DFT results

At the r2SCAN level, Zr3Te (I-4) shows an elongation of the Wulff shape of 1, an equilibrium crystal shape (ECS) flatness of 1.127, a fraction of the Wulff shape covered by the predominant {hkl} family of 28 %, an average surface energy of the equilibrium crystal shape of 1.35 J m⁻², an E<sub>f</sub> of a 5 nm nanoparticle of -0.337 eV/atom and a Wulff crystal sphericity of 0.97.

According to r2SCAN+rVV10, shandite Sn<sub>2</sub>Rh<sub>3</sub>S<sub>2</sub> (remark: the magnetic order is undecided) has a largest atom-resolved magnetic moment of 0.14 Bohr magnetons, a saturation magnetization of 0.05 T, an absolute value of the spin polarization at E<sub>F</sub> of 5 % and an energy of the lowest non-ferromagnetic order relative to the ferromagnetic state of 3 meV per magnetic atom.

According to r2SCAN+rVV10, Ga<sub>6</sub>Sr<sub>5</sub>O<sub>14</sub> (P2<sub>1</sub>/c) has a formation energy per atom of -2.61 eV/atom.

According to HSE06, KBiO2 (C2/c) has a computed direct gap E<sub>g</sub>^dir of 2.72 eV.

At the r2SCAN level, TaPd (P4/nmm) shows a V/N of 16.4 A^3/atom.

According to r2SCAN+rVV10, La3RhBi (Pnma) has a net spin moment of 0.00 Bohr magnetons per atom.

At the the study of a defect (r2SCAN, against HSE06's band edges) level, F<sub>i</sub> in AlIn<sub>3</sub>P<sub>4</sub> (P-43m) shows a defect formation energy (DFE) with E<sub>F</sub> at the center of the band gap, under defect-favoring growth conditions of 1.77 eV and an interstitial formation energy at mid-gap (elemental reference) of -2.89 eV.

According to r2SCAN, Mg2OS (Pmmn) has a formation energy per atom of -2.26 eV/atom.

According to r2SCAN, the (110) surface of Fe3Al (Fm-3m) has a γ<sub>surf</sub> of 2.10 J m⁻².

According to r2SCAN+rVV10, neutral V<sub>Se</sub> in SnGaAgSe<sub>4</sub> (I-4) has a total magnetic moment change ΔM upon vacancy formation of 0.00 Bohr magnetons.

According to r2SCAN, harmonic, Cu<sub>12</sub>As<sub>4</sub>S<sub>13</sub> (I-43m) has a min. optical phonon freq. at Γ (DFT-r2SCAN, neg. if imag.) of 7 cm-1, an ω<sub>max</sub>(Γ) (r2SCAN, no LO-TO splitting) of 381 cm-1, a r2SCAN minimum phonon frequency ω<sub>min</sub> over cell-doubling modes (< 0 if imaginary) of -20 cm-1 and a highest lattice vibrational frequency from the r2SCAN meta-GGA of 388 cm-1.

According to r2SCAN+rVV10, the (011) surface plane of SrSbSe<sub>3</sub> (P2<sub>1</sub>2<sub>1</sub>2<sub>1</sub>) has an E<sub>vac</sub> − E<sub>VBM</sub> of 5.41 eV.